Within DFT (r2SCAN), C at the Σ9 (221)[1-10] symmetric tilt grain boundary in fcc Ir (interstitial, 2.25 solute atoms per nm²) is found to have a smallest distance between an carbon atom and any iridium atom of 2.01 Å, a Bader charge of the C solute of -0.55 e and a Δδn (normal expansion, relative to clean GB) of 0.08 Å.
Within RPBE//rev-vdW-DF2, the reaction cyclo[CH2CH2CH2CH2CH2]* → cyclo[CH2CH2CH2CH2CH]* + H* on N/Ti-terminated TiN(100) is found to have an ETS relative to the gas-phase reactant of 1.96 eV.
Within HSE06 ΔSCF, an O atom (bonded to 3 Hf at 2.04 to 2.13 Å; 2.6 Å from the defect's centre; 4.5 Å into the monoclinic HfO2 from the interface) at interstitial H (charge -1; 4.5 Å into the monoclinic HfO2 from the interface) in a stack of interface model of monoclinic HfO2(001) on a-SiO2 (remark: atoms' shifts narrowly missed their lab check; one small model of the interface) is found to have a defect-induced shift in the O 1s binding energy of the same atom of -0.25 eV.
enol Hacac on the unpassivated aluminum (111) surface (coverage 0.91 per nm², intact) was studied in r2SCAN+rVV10, where its substrate deformation energy E_def,sub equals 0.32 eV, its adsorbate deformation energy equals 3.21 eV, its E_int between the deformed adsorbate and surface equals -4.64 eV and its change in nonlocal dispersion energy on adsorption equals -0.42 eV.